Calculated properties

formula  symmetry  case  functional  remark  result
atomic H adsorbed on Ir(111) precovered with 2.9 PF3 per nm²  -  1.03 nm² cell  rev-vdW-DF2  this method missed its lab check on clean surfaces  ΔEf (vs. H2(g)) -0.47 eV; ΔE_ads relative to the clean surface (positive = weaker adsorption) 0.03 eV
aqueous conversion of [Fe(C6H9N3O2)(OH)(H2O)3]²⁺ (octahedral, sextet, ligand bound by 1 carboxyl O and 1 ring N, protonated at amine N and ring N) to [Fe(C6H8N3O2)(H2O)3]²⁺ (octahedral, sextet, ligand bound by 1 amine N, 1 carboxyl O and 1 ring N, protonated at ring N)  -  balanced by liquid water; ligand, in any protonation state: L-histidinate  PBE0-D3(BJ)/SMD//B3LYP-D4 with no outer waters  not checked against measurements  standard free energy change ΔG° at 25 °C -2.7 kJ/mol
Rh  Fm-3m  cleavage through a sheet of Au on Rh sites in the (111) plane, 4.0 Au per nm² or 1 per 4 primitive cells of the plane, neutral cell, cut between atomic planes 2.19 Å apart  r2SCAN+rVV10 on r2SCAN geometries  not checked against measurements; r2SCAN probably overstates the clean faces' magnetism  relaxed work of separation W_sep (both surfaces combined) 4.62 J m-2
(2×1)-reconstructed Si(100) surface with each dimer capped by one NH2 and one H and all NH2 on the same side of the row  -  band of the wag of NH2 bonded to Si (2 modes per cell) at the reacting site after the step N-H* + HfCl4 → N-HfCl3* + HCl, 1.2 nm² cell  r2SCAN+rVV10  the product may have lower forms  ω_harm (intensity-weighted mean) 485 cm⁻¹; harmonic frequency ω of the deuterated analog (D for H) 400 cm⁻¹
monoclinic ZrO2  P21/c  Hf on Zr's site next to La on Zr's site, charge 0, spin 1/2, about C1 symmetry, nucleus: Zr with 7 O at 2.04 to 2.25 Å, 3.19 Å from the atom with the most spin  PBEsol on HSE06 geometries  a lower, rearranged state exists; the isotropic part lacks core polarization  ⁹¹Zr anisotropic hyperfine coupling constant b (A∥ = a + 2b) 0.09 MHz
cubic calcium difluoride  -  Na_{Ca}–La_{Ca}, in its lowest form at each charge  DFT-HSE06  not checked against measurements  V_rel (q = 0) 11.1 Å^3; biaxial strain coefficient of the defect formation energy ((001) plane, tensile positive), lowest value over all orientations, charge state 0 -88 meV/%; max. slope of formation energy vs. (001) biaxial tensile strain across orientational variants of the defect, charge 0 -80 meV/%; strain sensitivity of the defect formation energy under [110] uniaxial tensile stress, signed minimum over orientations (q = 0) -23 meV/%; highest slope of formation energy vs. tensile strain among defect orientations, uniaxial stress along [110], charge 0 -19 meV/%
wurtzite beryllium monoxide  P63mc  H_{i}–V_{Be}, charge -1, Cs symmetry, local vibrational mode: the 3rd highest of 3, a bend or wag of H across its bond to O  PBEsol at r2SCAN's lattice  its lab check passed, but had no case like this; may lie within the host's longitudinal optical band  harmonic vibrational frequency 1074 cm⁻¹
germanium  -  Si_{Ge}–N_{Ge}, in its lowest form at each charge  DFT-r2SCAN  -  V_rel (q = 0) -22.0 Å^3; biaxial strain coefficient of the defect formation energy ((001) plane, tensile positive), lowest value over all orientations, charge state 0 115 meV/%; max. slope of formation energy vs. (001) biaxial tensile strain across orientational variants of the defect, charge 0 135 meV/%; strain sensitivity of the defect formation energy under [110] uniaxial tensile stress, signed minimum over orientations (q = 0) 6 meV/%; highest slope of formation energy vs. tensile strain among defect orientations, uniaxial stress along [110], charge 0 116 meV/%
4H-SiC  P63mc  Al on Si's site next to B on Si's site, 4H polytype, charge -1, spin 1/2, on the hexagonal site of Si and the quasi-cubic site of Si, about Cs symmetry, nucleus: Si with 4 C at 1.85 to 1.90 Å, 1.86 Å from the atom with the most spin, mean of 2 alike  DD-PBE0 on HSE06 geometries  the isotropic part lacks core polarization  Si-29 contact hyperfine constant 25.4 MHz; anisotropic part b of the silicon-29 hyperfine interaction (where A∥ = a + 2b) 0.52 MHz
Zn_5 on Ru(0001) with every fcc hollow filled by H  -  lowest flat-lying form  r2SCAN+rVV10  -  shortest Zn-Zn distance in the cluster 2.54 angstrom; minimum distance to surface H atoms 2.02 angstrom; sum of the Bader charges of the cluster atoms 1.48 e; Σm_Hirshfeld over the cluster atoms (spin only) 0.0 Bohr magnetons; metal–support adhesion energy of the whole cluster, with the free cluster held in its adsorbed shape (positive if bound) 5.41 eV
amorphous oxide of In and Ga in the atomic ratio 2:1  -  O atom (bonded to 3 In and 1 Ga; 2.50 Å from the defect) at an O vacancy holding two H (charge 0; as two H on metals; the missing O was bonded to 4 In; nearest metals In at 2.2 Å, In at 2.2 Å, In at 2.3 Å, In at 2.4 Å and Ga at 3.7 Å)  DFT-r2SCAN  not checked against measurements; a learned potential made the glass; with the core hole its sign may differ  initial-state contribution to the O 1s binding energy shift from the average over O atoms in the defect-free film 0.06 eV; ΔEB(O 1s, initial state) with respect to the same site in the defect-free cell -0.03 eV
near-interfacial O_i defect in an a-HfO2/a-In3GaZn2O8 stack  -  4.3 Å into the amorphous In3GaZn2O8 from interface 2, bonded to 2 In + 2 Zn at charge +2, bonded to 3 In + 1 Zn at charge -2  HISS  one site in one model; includes a wider rearrangement of the stack; the defect moves or rebonds away from this site; not converged with the cell's size; the same calculation in HSE06 missed its lab check  spacing of the (q/q−1) and (q+1/q) charge transition levels, U_eff = ε(q/q−1) − ε(q+1/q), at q = 0 0.45 eV
gaseous GaMe(NH3)  -  name: ammine(methyl)gallium  binary-encounter-Bethe (BEB) theory on G0W0 levels//ωB97X-D3(BJ)  not checked against measurements  total electron-impact ionization cross section at 8 eV 0.364 Å²; total electron-impact ionization cross section at 10 eV 1.06 Å²; total electron-impact ionization cross section at 12 eV 1.76 Å²; total electron-impact ionization cross section at 15 eV 3.12 Å²; total electron-impact ionization cross section at 20 eV 5.36 Å²; total electron-impact ionization cross section at 30 eV 8.38 Å²
H interstitial in amorphous In-Si-O (In:Si = 14:1)  -  152-atom sample no. 6, Fermi level at the conduction band minimum, against ½H2  HSE06 (relaxed in HSE06)  a learned potential made the glass; not checked against measurements  lowest defect formation energy over all sites, charge state +1 -1.65 eV; formation energy at the most stable site in charge state -1 (hydride only at charge -1) 1.30 eV
the reaction CH3CH2CH2CH2* → CH3CH2CH2CH* + H* on Al/Cu-terminated η2-CuAl(001) (axes b < c < a)  -  -  harmonic transition-state theory on RPBE//rev-vdW-DF2  the barrier may be too low, as DFT didn't follow the whole path  log10 of the forward rate constant in s⁻¹ at 200 °C -7.1; log10 of the forward rate constant in s⁻¹ at 300 °C -3.6; log10 of the forward rate constant in s⁻¹ at 400 °C -1.2; common logarithm of the rate constant of the back reaction in s⁻¹ per site, at 300 °C and unit coverages 1.3
O vacancy adjacent to the Ge(001)/GeO2 interface in model 2  -  1.5 Å into the Ge from interface 1, total charge 0, reaction: Ge-Ge + H2 → Ge-H + H-Ge  DFT-r2SCAN  one path at one site in one model; the products have a lower arrangement; only H's modes are counted; not checked against measurements  ZPE(TS) − ZPE(initial state), H isotope -0.012 eV; ZPE correction to the forward barrier (D) -0.009 eV; ΔZPE‡_rev (H) -0.078 eV; ΔZPE‡_rev (D) -0.055 eV; ΔZPE of reaction for H 0.065 eV; difference in zero-point energy between products and reactants, with deuterium 0.046 eV
a single Mo adatom at an A step (with a square microfacet) of Al(111)  -  -  r2SCAN+rVV10  this method missed its lab check on barriers; the adatom is metastable, as it's lower once it enters or rearranges the surface  hop barrier on the terrace at the top of the step 0.129 eV; step-edge diffusion barrier (hopping along the step's foot) 0.634 eV; step-descent barrier by hopping, from the upper step edge 0.792 eV; Ehrlich–Schwoebel barrier for hopping (step-descent saddle energy minus terrace saddle energy) 0.523 eV; saddle-point energy for step descent by exchange relative to the terrace-diffusion saddle point -0.270 eV
silanol-terminated SiO2 (α-cristobalite, (101) face) with 4.9 single ≡Si–OH sites per nm²  -  Si atom (in C3H9O2Si; bonded to 2 O and C, and to O of the surface) of the adsorbed product of the step O-H* + SiMe(OMe)3 → O-SiMe(OMe)2* + MeOH, coverage 0.61 per nm²  r2SCAN ΔSCF on r2SCAN+rVV10 geometries  not checked against measurements; the product may have lower forms  core-level Si 2p3/2 binding-energy shift (relative to Si bonded to 3 O and C in gaseous SiMe(OMe)3) 0.85 eV; initial-state part of the Si 2p3/2 shift (relative to Si bonded to 3 O and C in gaseous SiMe(OMe)3) 1.47 eV; final-state (screening) part of the Si 2p3/2 shift (relative to Si bonded to 3 O and C in gaseous SiMe(OMe)3) -0.62 eV
rock salt lead monoselenide  -  Sn_{Se}  DFT-HSE06  a further charge may be stable; a lower state may be missing; this method missed its lab check  lowest stable charge state q -2 e
amorphous InGaZnO4  -  reaction Zn-O + H2 → Zn-H + H-O of one molecule with one Zn-O bond, at one 1.99 Å bond picked for a low product, with the attacked Zn bonded to 4 O, and the leaving O to 1 Ga, 1 Zn and 1 In at angles of 100° and 116° to the bond  r2SCAN+rVV10  a learned potential made the glass; other bonds change too; reducing the cations instead may be far more favourable; includes a lasting rearrangement of the glass  ΔE_ZPE at the TS (vs. free gas + empty glass) 0.14 eV; ΔE_ZPE for the reaction (starting from the free gas and the empty glass) 0.22 eV
HfO2  Pca21  Al on Hf's site next to N on O's site, charge -1, spin 1/2, on the O site with 3 Hf at a mean 2.10 Å, about C1 symmetry, nucleus: O with 3 Hf at 2.02 to 2.16 Å, 2.69 Å from the atom with the most spin  DFT-HSE06  the electron may be partly the host's own  ¹⁷O A_iso -14.7 MHz; ¹⁷O anisotropic hfi parameter (A∥ − a)/2 -6.96 MHz; ¹⁷O CQ 1.68 MHz; electric field gradient asymmetry parameter 0.56; Voronoi spin population of the atom 0.041 electrons; PAW-sphere s spin population of the atom 0.002 electrons
surface-hydroxylated (0001) α-Al2O3 (areal density of bridging OH = 15.3 nm⁻²)  -  C atom (in CH2Al; bonded to 2 H and Al) of the adsorbed product of the step O-AlMe2* → O-Al(CH2)* + CH4 (earlier: AlMe3 monomer binds at O-H and loses Me as CH4), coverage 0.73 per nm²  PBEsol ΔSCF on r2SCAN+rVV10 geometries  its lab check passed, but had no case like this; the product may have lower forms  C 1s BE (vs. E_vac of the adsorbate-free surface, one-point calibration to experiment) 284.91 eV
amorphous Si2N2O with 1.7 NH2, 3.4 OH and 3.4 NH per nm²  -  C atom (bonded to 3 H and Al; one of 2 alike) of intact adsorbed AlMe2Cl, coverage 0.85 per nm²  PBEsol ΔSCF on r2SCAN+rVV10 geometries  not checked against measurements; one small patch, and a learned potential made the glass; the surface is metastable, as it has a lower form  C 1s binding energy shift relative to C bonded to 3 H and Al in gas-phase AlMe2Cl -1.98 eV
the aqueous cleavage of the Ge-Ge bond of Ge(OGeH3)2(GeH3)-GeH3 (a cluster model of germanium under its native oxide) by F⁻  -  3 further explicit waters, etchant at 1 mol/L, direct path with no adduct  ωB97M-V/SMD//B3LYP-D4  this method missed its lab check; ωB97M-V's barriers for Ge and SiGe are far above those from measured etch rates  overall free-energy barrier ΔG‡ (25 °C, largest climb from the reactants or any earlier minimum) 117.9 kJ/mol; per-bond log10 TST rate (rate in s⁻¹) for 1 M etchant at T = 25 °C -7.9; decimal logarithm of the second-order Eyring rate coefficient per bond in dm³ mol⁻¹ s⁻¹ at 25 °C and infinite dilution -7.9